Simulation summary

We ran DFT-PBEsol on the (110) surface of Co4ZnAl5 (P4/mmm) (6.0 Å film) and found that its surface formation energy is 2.02 J/m^2.

When the (110) tetragonal TiNb₄Mo₅ surface (P4/mmm) (d_slab = 9.0 Å) is calculated with BEEF-vdW (remark: doubtful: it includes the strain energy of another functional's geometry), the surface formation energy is 2.53 J/m^2.

We ran DFT-PBEsol on the (100) tetragonal SrAgZnSi₂ surface (I-4m2) (d_slab = 6.4 Å) and found that its surface formation energy is 1.11 J/m^2.

We ran DFT-PBEsol on the (110) cubic BeCu surface (Pm-3m) (d_slab = 15.1 Å) and found that its surface formation energy is 2.09 J/m^2.

We ran PET-OMat-S (machine-learned potential) on the (010) orthorhombic HfCo₆Ga₅ surface (Cmmm) (d_slab = 18.3 Å) and found that its surface formation energy is 1.37 J/m^2.

We ran SG4 on the (11-20) trigonal In₂AlNAs₂ surface (P3m1) (d_slab = 3.9 Å) (remark: doubtful: it includes the strain energy of another functional's geometry) and found that its surface formation energy is 0.42 J/m^2.

When the (010) monoclinic MgTi₅N₆ surface (C2/m) (d_slab = 8.9 Å) is calculated with SevenNet-0 (machine-learned potential), the surface formation energy is 2.65 J/m^2.

When the (11-20) rhombohedral Sc₂AsS surface (R-3m) (d_slab = 7.5 Å) is calculated with r2SCAN+D3(BJ)-ATM, the surface formation energy is 1.47 J/m^2.

When the (100) tetragonal YRh₂GaSi surface (P4/nmm) (d_slab = 8.1 Å) is calculated with DFT-HSE06 (remark: doubtful: it includes the strain energy of another functional's geometry), the surface formation energy is 1.61 J/m^2.

We ran DFT (LDA) on the (110) orthorhombic Ga₃As₂Sb surface (Cmc2₁) (d_slab = 4.0 Å) (remark: doubtful: it includes the strain energy of another functional's geometry) and found that its surface formation energy is 0.55 J/m^2.

We ran DFT-r2SCAN on the (110) orthorhombic CaY₂Au₂CuIn₃ surface (Amm2) (d_slab = 7.1 Å) and found that its surface formation energy is 1.15 J/m^2.

We ran HISS on the (100) tetragonal InAl₄N₅ surface (I-4) (d_slab = 14.2 Å) (remark: doubtful: it includes the strain energy of another functional's geometry) and found that its surface formation energy is 3.83 J/m^2.

We ran r2SCAN+D3(BJ) on the (100) tetragonal Rh₄Zn₃Sb surface (I4/mmm) (d_slab = 4.3 Å) and found that its surface formation energy is 2.01 J/m^2.

We ran DFT-PBEsol on the (100) surface of LaAuO3 (P21/m) (3.8 Å film) and found that its surface formation energy is 0.57 J/m^2.

When the (100) tetragonal Y₂Zn₂Al surface (P4/mbm) (d_slab = 6.9 Å) is calculated with DFT-HSE06 (remark: doubtful: it includes the strain energy of another functional's geometry), the surface formation energy is 1.18 J/m^2.

When the (110) orthorhombic lead hexafluorozirconate surface (Cmme) (d_slab = 6.2 Å) is calculated with PET-OMat-S (machine-learned potential), the surface formation energy is 0.24 J/m^2.

We ran DFT-PBEsol on the (110) surface of HfTi2C3 (I4/mmm) (13.3 Å film) and found that its surface formation energy is 1.79 J/m^2.

When the (100) tetragonal TiNb₇ surface (I4/mmm) (d_slab = 6.9 Å) is calculated with DFT-PBEsol, the surface formation energy is 2.26 J/m^2.

When the (10-10) trigonal PdNiIn₃ surface (P-3m1) (d_slab = 3.8 Å) is calculated with PET-OMat-S (machine-learned potential), the surface formation energy is 0.99 J/m^2.

We ran DFT-PBEsol on the (100) surface of NaAgF2 (C2/m) (8.2 Å film) and found that its surface formation energy is 0.20 J/m^2.

We ran DFT-r2SCAN on the (010) monoclinic PtNi₂Cu₃ surface (Cm) (d_slab = 7.8 Å) (remark: doubtful) and found that its surface formation energy is 1.98 J/m^2.

We ran PET-OMat-S (machine-learned potential) on the (110) surface of CaPtP (Pmc21) (7.7 Å film) and found that its surface formation energy is 1.05 J/m^2.

When the (10-10) rhombohedral LaNiAl₄Ge₂ surface (R-3m) (d_slab = 5.9 Å) is calculated with DFT-r2SCAN, the surface formation energy is 1.47 J/m^2.

We ran DFT-r2SCAN on the (100) tetragonal BaRhPdSb₂ surface (P4/nmm) (d_slab = 7.0 Å) and found that its surface formation energy is 0.77 J/m^2.

We ran HISS on the (11-20) surface of Ca2SnTe3 (P-3m1) (11.1 Å film) (remark: doubtful: it includes the strain energy of another functional's geometry) and found that its surface formation energy is 0.54 J/m^2.

When the (100) orthorhombic BaSr₂O₃ surface (Immm) (d_slab = 9.2 Å) is calculated with r2SCAN+D4, the surface formation energy is 1.24 J/m^2.

We ran r2SCAN+rVV10 on the (110) tetragonal Sr₃BeN₂O surface (P4/mmm) (d_slab = 10.6 Å) and found that its surface formation energy is 0.74 J/m^2.

When the (100) triclinic TaNb₃Mo surface (P-1) (d_slab = 10.3 Å) is calculated with MACE-MPA-0 (machine-learned potential), the surface formation energy is 2.44 J/m^2.

When the (110) tetragonal Ti₃Ni₅ surface (P4/mmm) (d_slab = 6.5 Å) is calculated with WC (remark: doubtful: it includes the strain energy of another functional's geometry), the surface formation energy is 2.27 J/m^2.

When the (11-20) trigonal CoAg surface (P3m1) (d_slab = 4.0 Å) is calculated with EAM (force field), the surface formation energy is 1.42 J/m^2.

We ran DFT-r2SCAN on the (001) surface of Ta4NbC5 (I4/m) (4.4 Å film) and found that its surface formation energy is 1.80 J/m^2.

When the (010) R-diniobium pentoxide surface (d_slab = 9.6 Å) is calculated with DFT-HSE06, the surface formation energy is 0.82 J/m^2.